First-principles data

crystal  system  functional  remark  thermochemical threshold E_th(0 K) [eV]
the gas-phase dissociative electron attachment e⁻ + VO(OH)3 → VO(OH)2⁻ + OH  -  CCSD(T)//ωB97X-D3(BJ)  not checked against measurements; some of this molecule's thresholds have a large triples correction  3.11
gas-phase dissociative electron attachment e⁻ + Si2H5(NiPr2) → SiH3SiHN(CH(CH3)2)2⁻ + H  parent molecule: (diisopropylamino)disilane  B2GP-PLYP-D3(BJ)//ωB97X-D3(BJ)  not checked against measurements  2.19
the gas-phase ion-pair formation e⁻ + TeMe(SMe) → Te(SMe)⁻ + CH3⁺ + e⁻  -  ωB97M-V//ωB97X-D3(BJ)  not checked against measurements  9.95
IrOF2⁻ formation by electron attachment to gas-phase IrOF3 with loss of a neutral fluorine atom  -  ωB97M-V//ωB97X-D3(BJ)  not checked against measurements  -0.14
gas-phase dissociative ionization e⁻ + InCl2(NMe3) → InCl(NMe3) + Cl⁺ + 2 e⁻  -  PBE0-D3(BJ)//ωB97X-D3(BJ)  not checked against measurements  15.40
gas-phase dissociative electron attachment e⁻ + Ni(CO)2(SMe2) → Ni(CO)2⁻ + Me2S  -  PBE0-D3(BJ)//ωB97X-D3(BJ)  not checked against measurements; the double hybrid and the other functionals disagree  0.50
polar dissociation InOCl + e⁻ → Cl⁻ + InO⁺ (weakly associated fragments) + e⁻ in the gas phase  -  r2SCAN-D4//ωB97X-D3(BJ)  not checked against measurements  8.88
gas-phase dissociative ionization e⁻ + Se(SiMe3)Cl → Se(SiMe3) + Cl⁺ + 2 e⁻  -  CCSD(T)//ωB97X-D3(BJ)  not checked against measurements  15.50
gas-phase ion-pair formation e⁻ + RhCp(CO)(PMe3) → RhCp(CO)⁻ + PMe3⁺ + e⁻  -  ωB97M-V//ωB97X-D3(BJ)  not checked against measurements  8.82
gas-phase dissociative ionization e⁻ + GaCl2(NMe3) → GaCl(NMe3)⁺ + Cl + 2 e⁻  -  B2GP-PLYP-D3(BJ)//ωB97X-D3(BJ)  not checked against measurements  10.26
CoHCl⁻ formation by electron attachment to gas-phase CoHCl2 with loss of a neutral chlorine atom  -  r2SCAN-D4//ωB97X-D3(BJ)  not checked against measurements  1.07
gas-phase electron-impact dissociative ionization e + IF6 → IF5⁺ + F + 2e  -  B2GP-PLYP-D3(BJ)//ωB97X-D3(BJ)  not checked against measurements  13.63
ion-pair production in the gas phase (e + Pt(CO)2(PH3) → PH3⁺ + Pt(CO)2⁻ + e)  -  CCSD(T)//ωB97X-D3(BJ)  not checked against measurements  9.77
the gas-phase dissociative ionization e⁻ + Mo(CO)(PH3) → Mo(CO) + PH3⁺ + 2 e⁻  -  B2GP-PLYP-D3(BJ)//ωB97X-D3(BJ)  not checked against measurements; a ground state's spin is unsure; the neutral has a lower form  11.20
the gas-phase dissociative ionization e⁻ + SiF4(thf) → SiF3(thf)⁺ + F + 2 e⁻  thf: tetrahydrofuran  ωB97M-V//ωB97X-D3(BJ)  not checked against measurements  11.79
the gas-phase ion-pair formation e⁻ + GeF3(NH2) → GeF3⁻ + NH2⁺ + e⁻  -  B2GP-PLYP-D3(BJ)//ωB97X-D3(BJ)  not checked against measurements  11.21
gas-phase ion-pair formation e⁻ + Co(MeCp)H → Co(MeCp)⁺ + H⁻ + e⁻  -  PBE0-D3(BJ)//ωB97X-D3(BJ)  not checked against measurements  8.85
gas-phase dissociative electron attachment e⁻ + StBu → tBu⁻ + S  parent molecule: tert-butanethiyl radical  r2SCAN-D4//ωB97X-D3(BJ)  not checked against measurements  3.04
reaction ZrCl2(OH)(g) + e⁻ → ZrCl2(g) + OH⁻(g)  -  r2SCAN-D4//ωB97X-D3(BJ)  not checked against measurements  3.98
TiClBr⁻ formation by electron attachment to gas-phase TiCl2Br with loss of a neutral chlorine atom  -  ωB97M-V//ωB97X-D3(BJ)  not checked against measurements; a ground state's spin is unsure  3.03
the gas-phase dissociative ionization e⁻ + TaFCl → TaCl⁺ + F + 2 e⁻  -  r2SCAN-D4//ωB97X-D3(BJ)  not checked against measurements; a ground state's spin is unsure  14.15
the gas-phase dissociative electron attachment e⁻ + SbMe2(SMe) → SbMe2 + SMe⁻  -  CCSD(T)//ωB97X-D3(BJ)  not checked against measurements  0.74
the gas-phase dissociative ionization e⁻ + WO2H(OiPr) → WO2(OiPr)⁺ + H + 2 e⁻  -  ωB97M-V//ωB97X-D3(BJ)  not checked against measurements  12.09
gas-phase dissociative electron attachment e⁻ + Cu(CNMe) → Cu⁻ + CNMe  CNMe: methyl isocyanide  ωB97M-V//ωB97X-D3(BJ)  not checked against measurements  -0.44
gas-phase ion-pair formation e⁻ + SiMe3(NHSiMe3) → SiMe3⁺ + NHSiMe3⁻ + e⁻  -  ωB97M-V//ωB97X-D3(BJ)  not checked against measurements  9.29
gas-phase ion-pair formation e⁻ + AlH2(NMe3) → AlH(NMe3)⁺ + H⁻ + e⁻  -  PBE0-D3(BJ)//ωB97X-D3(BJ)  not checked against measurements  8.07
gas-phase dissociative ionization e⁻ + SnMe3(GeH3) → SnMe2(GeH3) + CH3⁺ + 2 e⁻  -  B2GP-PLYP-D3(BJ)//ωB97X-D3(BJ)  not checked against measurements  12.62
gas-phase electron-impact dissociative ionization Mo(O)H2 + e⁻ → H⁺ + Mo(O)H + 2e⁻  -  CCSD(T)//ωB97X-D3(BJ)  not checked against measurements; some of this molecule's thresholds have a large triples correction  16.57
gas-phase dissociative electron attachment e⁻ + TeH(OEt) → TeH + OEt⁻  -  B2GP-PLYP-D3(BJ)//ωB97X-D3(BJ)  not checked against measurements  0.42
electron-impact dissociative attachment of GeH2(NH2)2 gas forming GeH(NH2)2 and H⁻  -  B2GP-PLYP-D3(BJ)//ωB97X-D3(BJ)  not checked against measurements  2.88
gas-phase dissociative ionization e⁻ + AlMe3(SMe2) → AlMe2(SMe2) + CH3⁺ + 2 e⁻  -  ωB97M-V//ωB97X-D3(BJ)  not checked against measurements  13.48
gas-phase electron-impact dissociative ionization e + LuOCl → LuCl⁺ + O + 2e  -  PBE0-D3(BJ)//ωB97X-D3(BJ)  not checked against measurements  12.51